Within HSE06-D3(BJ) on r2SCAN+rVV10 geometries, the HfSe2(1L)/Al2Se3(1L) stack (polar Al2Se3, α-In2Se3 prototype) (1×1/1×1 stack, matching strain applied to the polar layer, its 6-fold side facing HfSe2 and its polarization P pointing away) (remark: not checked against measurements) is found to have an electrostatic potential step (vacuum above minus below) of -1.979 V.
CCHCHCHCO* → CHCHCHC* + CO* on Ir(100) was studied in optB88-vdW//rev-vdW-DF2 (remark: not checked against measurements), where its reaction energy (each species adsorbed separately) equals -1.02 eV.
the reaction Sc(N(CH3)2)* + H* → Sc* + HN(CH3)2* on Sc/Si-terminated ScSi(010) (axes c < a < b) was studied in rev-vdW-DF2 (remark: this method puts whole depositions too far uphill), where its reaction energy (each species adsorbed separately) equals 1.23 eV.
Within HSE06 on r2SCAN geometries, a Ga atom (bonded to 4 O; 3.34 Å from the defect) at an O vacancy (charge +2; the missing O was bonded to 3 In and 1 Ga; nearest metals In at 2.4 Å, Ga at 2.5 Å, In at 2.5 Å, In at 2.6 Å and Ga at 3.3 Å) in amorphous In-Ga oxide (In:Ga = 2:1) (remark: such values missed their lab check; a learned potential made the glass; includes a lasting rearrangement of the glass; the sign means little, as η is near 1) is found to have a quadrupole coupling C_Q of ⁷¹Ga of 19.9 MHz.